Simulation summary

formula; space group; system; functional; remark; result; experimental value
Mn2NiAuSb2 (manganese nickel gold antimonide); R3m; -; WC; -; "electronic DOS in a window of about ±0.2 eV centered on the Fermi energy 0.291 states/eV per atom; spin polarization around the Fermi energy 22.93 %; maximum spin magnetic moment on a single atom 3.904 μ_B"; -
Na3Sr2VO6 (sodium strontium vanadium oxide); Fddd; -; PBE+U; -; E_form -2.4 eV per atom; -
BiTaO4; Cmmm; -; r²SCAN; -; "crystallographic density D_x 8.846 g cm⁻³; average nearest-neighbor distance 2.042 Å; lattice constant a 7.199 Å; lattice parameter b 7.319 Å; lattice parameter c 3.234 Å; average nearest-neighbor distance at the 6-coordinate Ta site 2.017 Å"; BiTaO4 (phase not stated): density = 9.149 g/cm³ (from XRD lattice parameters)
ordered Ge1.5Si1.5N4; P-6; (11-20)-plane biaxial strain: +0.8%; PET-OMat-S (machine-learned potential); -; "E_strain 1.825 meV per atom; direction-averaged in-plane stress σ_ip (positive for tension) 3.094 GPa"; -
InGa3Al2N6 (indium gallium aluminum nitride); R3; (0001)-plane biaxial strain: +1.5%; PET-OMAD-S (machine-learned potential); -; "E_strain 6.166 meV per atom; direction-averaged in-plane stress σ_ip (positive for tension) 5.487 GPa"; -
Sr2ZrSnO6 (strontium zirconium tin oxide); Pmm2; -; SevenNet-l3i5 (machine-learned potential); -; atomic volume 14 Å³/atom; -
In2AlPAs2; P3m1; -; GGA-PBE; -; "lattice constant a 4.210 Å; lattice parameter c 10.33 Å; crystallographic density D_x 4.581 g cm⁻³; average nearest-neighbor distance 2.535 Å"; -
ordered InTe0.5Se0.5; R3m; -; PET-MAD-S 1.6+D3(BJ) (machine-learned potential); -; K_0 27 GPa; -
CdPbSeTe; P3m1; -; WC; doubtful: it includes the strain energy of another functional's geometry; E_form -0.3 eV per atom; -
WMoS3Se; P3m1; +2.4% biaxial strain in the (0001) plane; PET-OMat-S+D3(BJ) (machine-learned potential); -; "E_strain 15.79 meV per atom; direction-averaged in-plane stress σ_ip (positive for tension) 5.674 GPa"; -
silicon(IV) oxide (SiO2); C2/c; -; HSE06@PBE; -; calculated bandgap energy 7.4 eV; SiO2 (hexagonal, P3121): band gap = 8.9 eV (direct)
ordered MoSe1.5Te0.5; P3m1; -0.5% strain applied along the [11-20] axis; MACE-MPA-0+D3(BJ) (machine-learned potential); -; atomic volume 21 Å³/atom; -
BaFCl; P4/nmm; lattice fixed to that of PbFCl; DFT-LDA; -; electron band mass 0.46 m0; -
SnGeSSe; Pm; +3% biaxial strain in the (001) plane, other dimensions held; rVV10; doubtful; electron band mass 0.28 m0; -
TlCuTiN2 (thallium copper titanium nitride); P-4m2; -; r²SCAN; -; E_form -0.4 eV per atom; -
ordered In0.5Ga0.5Se; I222; -; GGA-PBEsol; -; E_form -0.4 eV per atom; -